Simulation summary

At the r²SCAN level, Fe on Ga's site next to a vacancy of Ga in wurtzite GaN (space group P63mc) (net spin 6 μB at charge -2 and 5 μB at charge -3, in a metastable form at charge -3) (remark: the spin is unsure; this method missed its lab check) shows a triple acceptor level (2-/3-) above E$_v$ of 1.73 eV and a triple acceptor level (2-/3-) below E$_c$ of 0.64 eV.

At the DD-RSH-CAM level, Au$_{\mathrm{Si}}$ in Si$_2$CN$_4$ (silicon carbodiimide nitride) (space group Aea2) (remark: spin-orbit coupling matters here, and is left out; less sure for a partly filled d or f shell) shows a double acceptor level (-/2-) above E$_v$ of 3.38 eV, a double acceptor level (-/2-) below E$_c$ of 4.08 eV, a triple acceptor level (2-/3-) above E$_v$ of 4.81 eV and a triple acceptor level (2-/3-) below E$_c$ of 2.65 eV.

According to HISS, In$_{\mathrm{Hf}}$ in ferroelectric orthorhombic hafnia (net spin 1 μB at charge 0 and 0 μB at charge -1) (remark: the same atoms are lower as another defect; the host itself traps this carrier about as well; this method missed its lab check) has an acceptor level (0/-) above E$_v$ of 1.13 eV and an acceptor level (0/-) below E$_c$ of 5.84 eV.

According to r²SCAN, oxygen interstitial defect in a-In-Zn-O, In/Zn = 1/2 (at a site where it rests at charge 0 as a peroxide ion, with O bonded to Zn at 1.97 Å, Zn at 2.08 Å, and O bonded to In at 2.13 Å, In at 2.23 Å, Zn at 2.42 Å) (remark: a learned potential made the glass; not checked against measurements, and a related check on crystals missed; one site in one model; includes a lasting rearrangement of the glass) has a transition level (0/2-) above E$_v$ of 0.53 eV.

According to HSE06, Ba$_{\mathrm{Zr}}$ in monoclinic zirconium dioxide (remark: the host's gap may be too narrow) has a transition level (2+/0) above E$_v$ of 1.16 eV and a transition level (2+/0) below E$_c$ of 4.13 eV.

At the r²SCAN+rVV10 + spin-orbit coupling level, F_S in a puckered GeS single layer without substrate (remark: the same atoms are lower as another defect; such values missed their lab check) shows an acceptor level (0/-) above E$_v$ of 1.28 eV, an acceptor level (0/-) below E$_c$ of 0.68 eV and an ε(0/-1) vs. vacuum of -4.06 eV.

At the HSE06 level, Zn on Si's site in 4H-SiC (space group P63mc) (on the hexagonal site of Si, net spin 2 μB at charge 0 and 1 μB at charge -1, in a metastable form at charge 0 and -1) (remark: the spin is unsure) shows an acceptor level (0/-) above E$_v$ of 0.72 eV and an acceptor level (0/-) below E$_c$ of 2.42 eV.

At the HSE06 level, Cr$_{\mathrm{Ge}}$ in tetragonal germania (net spin 1 μB at charge +1 and 2 μB at charge 0) shows a donor level (+/0) above E$_v$ of 0.21 eV and a donor level (+/0) below E$_c$ of 3.57 eV.